We ran r²SCAN on Pt2Mo (space group Immm) and found that its mean Bader basin volume (Mo) is 12.6 Å³ and its mean Bader basin volume (Pt) is 16.4 Å³.
When PtHg2Cs2Br8 (space group C2/m) is calculated with r²SCAN+rVV10, the mean Bader basin volume (Cs) is 36.7 Å³, the mean Bader basin volume (Hg) is 24.4 Å³, the mean Bader basin volume (Pt) is 24.1 Å³ and the mean Bader basin volume (Br) is 35.5 Å³.